Calculated properties

Task: estimate the r²SCAN result for tetragonal LaCr4N4 (I4/m).
Answer: interband ε2 at 3 eV 10 and interband ε2 at 5 eV 8.8

Task: estimate the r²SCAN result for tetragonal Ti5Si2Sb (I4/mcm).
Answer: interband ε2 at 3 eV 12 and interband ε2 at 5 eV 9.6

Task: estimate the r²SCAN result for monoclinic Pt4GeSi3 (Pm).
Answer: interband ε2 at 0.5 eV 40, interband ε2 at 0.75 eV 17, interband ε2 at 1 eV 15, interband ε2 at 1.25 eV 13, interband ε2 at 1.5 eV 11 and interband ε2 at 2 eV 14

Task: estimate the r²SCAN result for orthorhombic Ti3Si4 (Cmcm).
Answer: interband ε2 at 0.5 eV 67, interband ε2 at 0.75 eV 48, interband ε2 at 1 eV 35, interband ε2 at 1.25 eV 29, interband ε2 at 1.5 eV 26 and interband ε2 at 2 eV 22

Q: What does r²SCAN give for hexagonal SmPtP (P-6m2)?
A: The interband ε2 at 3 eV is 9.4 and the interband ε2 at 5 eV is 10.

Q: What does r²SCAN give for YSc2Ag6 (C2/m)?
A: The interband ε2 at 0.5 eV is 63, the interband ε2 at 0.75 eV is 36, the interband ε2 at 1 eV is 28, the interband ε2 at 1.25 eV is 23, the interband ε2 at 1.5 eV is 21 and the interband ε2 at 2 eV is 16.

Q: What does r²SCAN give for tetragonal Pd5Ag4Au (P4/mmm)?
A: The interband ε2 at 0.5 eV is 6.0, the interband ε2 at 0.75 eV is 13, the interband ε2 at 1 eV is 18, the interband ε2 at 1.25 eV is 18, the interband ε2 at 1.5 eV is 16 and the interband ε2 at 2 eV is 13.

Q: What does r²SCAN give for La3Pt2Al9 (Immm)?
A: The interband ε2 at 3 eV is 14 and the interband ε2 at 5 eV is 9.6.

Task: estimate the r²SCAN result for orthorhombic BaSrIn4 (Imm2).
Answer: interband ε2 at 3 eV 14 and interband ε2 at 5 eV 3.6

Q: What does r²SCAN give for tetragonal CaSc4Pt5 (P4/mmm)?
A: The interband ε2 at 3 eV is 3.3 and the interband ε2 at 5 eV is 15.

Task: estimate the r²SCAN result for hexagonal SrAgP (P-6m2).
Answer: interband ε2 at 3 eV 12 and interband ε2 at 5 eV 7.7

Q: What does r²SCAN give for tetragonal Zr5RhZn4 (P4/mmm)?
A: The interband ε2 at 0.5 eV is 52, the interband ε2 at 0.75 eV is 44, the interband ε2 at 1 eV is 36, the interband ε2 at 1.25 eV is 30, the interband ε2 at 1.5 eV is 26 and the interband ε2 at 2 eV is 25.

Q: What does r²SCAN give for CoPtCu (P4/nmm)?
A: The interband ε2 at 0.5 eV is 58, the interband ε2 at 0.75 eV is 49, the interband ε2 at 1 eV is 42, the interband ε2 at 1.25 eV is 41, the interband ε2 at 1.5 eV is 34 and the interband ε2 at 2 eV is 23.

Task: estimate the r2SCAN+rVV10 result for orthorhombic BaSr2Pd (Cmcm).
Answer: interband ε2 at 3 eV 4.9 and interband ε2 at 5 eV 2.4

Task: estimate the r²SCAN result for monoclinic TiPtCu2Zn (P21/m).
Answer: interband ε2 at 3 eV 18 and interband ε2 at 5 eV 7.2

Task: estimate the r²SCAN result for Ti4MnRh (P4/mmm).
Answer: interband ε2 at 3 eV 17 and interband ε2 at 5 eV 10